First-principles data

SiO$_2$ on a 4H-SiC(1$\bar{1}$00) substrate, added C atom (bonded to 3 C at 1.47 to 1.51 Å; 0.9 Å into the 4H-SiC from the interface) at interstitial C (charge +1; spin moment 1 μB; 0.9 Å into the 4H-SiC from the interface) in a stack by HSE06 (remark: one small model of the interface; includes a wider rearrangement of the stack; atoms move off their sites) → IAO partial charge on C in the ground state 0.19 e